Calculations on AlTaO4 (space group C2/m) with HSE06@PBE yield a calculated direct band gap of 6.346 eV.